Simulation summary

## orthorhombic stannic oxide (Imm2, No. 44)
DFT-HSE06 results
theoretical minimum direct band gap: 1.49 eV
density ρ: 6.72 g/cc
experimental value: SnO2 (P42/mnm): density 6.95 g/cm³ (298 K); SnO2 (rutile, P42/mnm): band gap 3.7 eV

## monoclinic ordered HgSe₀.₂₅S₀.₇₅ (Pm, No. 6)
DFT-HSE06 results
theoretical minimum direct band gap: 2.71 eV